r2SCAN predicts that YAP (yttrium monoaluminate) has an elastic stiffness constant C33 of 389 GPa, an elastic stiffness constant C44 of 147 GPa and an elastic stiffness constant C66 of 170 GPa.
PBEsol predicts that CsCl-type ZrIr has a total magnetic moment per atom of 0.0 μB per atom.